DFT results

Within transition-state theory on rev-vdW-DF2//r2SCAN+rVV10, the reaction Mo(CO)6 → MoC6O6(NH2)* (in which the surface's Si-N bond parts, with what it took from the surface in brackets) at a full inhibitor layer of acetic acid (bound by AcOH + NH2* → C2H3O2* + NH3; 4.3 per nm²) on amorphous Si₃N₄, surface groups: 4.3 NH₂/nm² + 4.3 NH/nm² (cell footprint 1.16 nm², gas pressure set to 10 Pa) (remark: not checked against measurements; its edge-sharing tetrahedra may be unusually reactive; one patch of a glass that a learned potential made; the slab has a lower form; with estimated vibrations) is found to have a common logarithm of the forward reaction rate coefficient (per second, from the adsorbed state) at 250 °C of -4.1.